Computed values

TiTaNbIr intermetallic (F-43m, cubic)
functional: SevenNet-0 (machine-learned potential)
wavenumber of the lowest-lying optical phonon at the Brillouin zone centre (negative if imaginary): 91.88 cm-1

Ni3InAl2 intermetallic (P4/mmm, tetragonal)
functional: PET-OMat-S (machine-learned potential)
wavenumber of the lowest-lying optical phonon at the Brillouin zone centre (negative if imaginary): 97.81 cm-1

Nb6Mo5Cu (Immm)
functional: DFT-PBEsol
wavenumber of the lowest-lying optical phonon at the Brillouin zone centre (negative if imaginary): 114.1 cm-1

niobium tungsten titanium oxide (Nb2WTiO8) (Cmmm, orthorhombic)
functional: PET-OMAD-S (machine-learned potential)
wavenumber of the lowest-lying optical phonon at the Brillouin zone centre (negative if imaginary): 74.92 cm-1

Rh2Ga5 intermetallic (C2/c, monoclinic)
functional: DFT-PBEsol
wavenumber of the lowest-lying optical phonon at the Brillouin zone centre (negative if imaginary): 59.79 cm-1

Sn2ZnO3 (Pmmn)
functional: DFT (LDA)
wavenumber of the lowest-lying optical phonon at the Brillouin zone centre (negative if imaginary): 35.72 cm-1

Ba2Mg6In intermetallic (C2/m, monoclinic)
functional: PET-OMat-S (machine-learned potential)
wavenumber of the lowest-lying optical phonon at the Brillouin zone centre (negative if imaginary): 47.75 cm-1

Ti2Mo5 (R-3m)
functional: EAM (force field)
wavenumber of the lowest-lying optical phonon at the Brillouin zone centre (negative if imaginary): 152.9 cm-1